{"formula": "Bi3SbTe6", "sg": "R-3m", "case": "Au interstitial defect, ordered alloy", "xc": "r2SCAN+rVV10", "Bader charge of the Au atom in charge state +1 [e]": -0.16, "Bader charge of the Au atom in charge state -1 [e]": -0.42}